Compound; Case; Method; Remark; Result
aqueous-phase scission of the tin–oxygen bond in Sn(OH)-OSnOH (a molecular model for SnO) by H3PO4; 3 additional explicit waters, etchant concentration 1 mol/L, via initial coordination of the entering group to the metal; PBE0-D3(BJ)/SMD//B3LYP-D4; "this method missed its lab check; no saddle was found, so a constrained structure stands in for it; includes the metal's uptake of water; the metal may hold too few waters; forms with a further bridge, which can be much lower, were left out"; Gibbs energy at 25 °C of the second transition state, where the tin–oxygen bond breaks, referenced to infinitely separated reactants -96.9 kJ/mol
HF attack, with H3O⁺, on the Si-Si bond of SiF2-Si in water, at an edge site of a ten-atom Si cluster capped with H that models a Si(100) surface; associative route in 1 M pre-associated etchant with 3 extra explicit solvent waters; r2SCAN-D4/SMD//B3LYP-D4; "this method missed its lab check; no saddle was found, so a constrained structure stands in for it"; G(TS2) − G(separated reactants) for the Si–Si bond-breaking step at 25 °C 99.4 kJ/mol
solution-phase oxidation by HO2⁻ of the Ge–Sn linkage in GeF3–SnH3 (a cluster mimicking GeSn, with water as solvent); multistep oxidation in 1 M etchant with 3 extra explicit solvent waters; LC-ωPBE-D3(BJ)/SMD//B3LYP-D4; "this method missed its lab check; no saddle was found, so a constrained structure stands in for it"; ΔG_TS2 relative to the free reactants (Ge-O bond forming, T = 25 °C) 33.3 kJ/mol
reaction of H3O⁺(aq) with the InP model cluster In(OH)2(H2O)-PH2 that hydrolyzes the In–P bond; no further explicit waters, etchant at 1 mol/L, hydrolysis; ωB97M-V/C-PCM//B3LYP-D4; "this method missed its lab check; in ωB97M-V/SMD it lies below a neighboring minimum, so is no barrier from that side; includes the metal's uptake of water; the metal may hold too few waters; with so few waters the separated reactants lie too high, so the etchant seems too reactive"; Gibbs energy at 25 °C of the second transition state, where the indium–phosphorus bond breaks, referenced to infinitely separated reactants -34.8 kJ/mol
the aqueous cleavage of the Si-O bond of Si(NH2)3-OSiH3 (a cluster model of silicon oxynitride) by water (helped by NH3); 3 further explicit waters, etchant at 1 mol/L, associative path; PBE0-D3(BJ)/SMD//B3LYP-D4; "this method missed its lab check; in ωB97M-V/SMD it lies below a neighboring minimum, so is no barrier from that side"; ΔG of TS2 vs. separated reactants (H transfer, 25 °C) 34.1 kJ/mol
HCl-induced Ge–N bond rupture in the oxidized germanium nitride surface model GeF3-NH2 under aqueous conditions; associative route in 1 M pre-associated etchant with 3 extra explicit solvent waters; DLPNO-CCSD(T)/CBS//B3LYP-D4 plus ωB97M-V/SMD solvation; "this method missed its lab check; in ωB97M-V/SMD it lies below a neighboring minimum, so is no barrier from that side"; ΔG of TS2 vs. separated reactants (H transfer, 25 °C) -14.2 kJ/mol
the aqueous cleavage of the Si-Si bond of Si(OH)-Si at a corner of a ten-atom cage cut from silicon and capped with H, as on a (111) face (a cluster model of silicon) by water (helped by H3PO4); 3 further explicit waters, etchant at 1 mol/L, associative path; LC-ωPBE-D3(BJ)/SMD//B3LYP-D4; "this method missed its lab check; no saddle was found, so a constrained structure stands in for it; in ωB97M-V/SMD it lies below a neighboring minimum, so is no barrier from that side"; G(TS2) − G(separated reactants) for the Si–Si bond-breaking step at 25 °C 112.1 kJ/mol
Sn-O bond cleavage of the Sn(OH)3-OIn(OH)2(H2O) cluster for an oxide of In, Ga, Zn or Sn such as IGZO or ITO, by H3PO4 in aqueous solution; 3 additional explicit waters, etchant concentration 1 mol/L, via initial coordination of the entering group to the metal; PBE0-D3(BJ)/SMD//B3LYP-D4; "this method missed its lab check; in ωB97M-V/SMD it lies below a neighboring minimum, so is no barrier from that side; includes the metal's uptake of water; the metal may hold too few waters; forms with a further bridge, which can be much lower, were left out"; ΔG of TS2 vs. separated reactants (H transfer, 25 °C) -93.6 kJ/mol